hybrid DFT (HSE06) gives Lu3SbO7 [Cmcm] a theoretical smallest direct gap of 4.93 eV.